Calculated properties

When Si substituting for Rh at the Σ5 (310)[001] symmetric tilt grain boundary in CsCl-type RhAl (one solute atom per 0.84 nm²) is calculated with RPBE (remark: not checked against measurements; the solute relaxes over 1 Å off that site), the min E_seg vs. substitutional solute in bulk RhAl (E_seg < 0: segregation favored) is -2.28 eV.